First-principles data

the bare (101̄0) facet of hexagonal wurtzite ZnO was studied in HSE06 ΔSCF on r2SCAN+rVV10 geometries (remark: its calibration, in a metal, may not carry over), where its core-level Zn 2p3/2 binding energy (interior line, about 5 Å deep, from the vacuum level, calibrated to one measured line) equals 1026.16 eV.
A surface Zn atom (bonded to 3 O, and to Cl of the adsorbate; 1.7 Å below the adsorbate-free surface's top heavy atom) beside intact adsorbed SiMe3Cl on bare amorphous InGaZnO4 (coverage 0.86 per nm²) was studied in r2SCAN ΔSCF on r2SCAN+rVV10 geometries (remark: its lab check passed, but had no case like this; one small patch, and a learned potential made the glass; its calibration, in a metal, may not carry over; at best metastable, as a reacted form is lower), where its core-level Zn 2p3/2 binding energy (from the vacuum level of the adsorbate-free surface, calibrated to one measured line) equals 1027.66 eV.